Calculated properties

According to DFT-PBEsol, MgPtNiIn (F4̄3m, no. 216) (+1% uniaxial strain along [111]) has a density of states within about 0.2 eV of the Fermi level of 0.513 states/eV per atom, a mean Fermi velocity of 6.655 10⁵ m/s, an energy relative to the unstrained cell of 0.801 meV/atom and a uniaxial stress, positive in tension of 1.805 GPa.

According to DFT-PBEsol, MnFeCo2Ni4 (Pmm2) has a density of states within about 0.2 eV of the Fermi level of 1.005 states/eV per atom, a spin polarisation near the Fermi level of -9.03 % and a largest spin moment on one atom of 3.005 μB.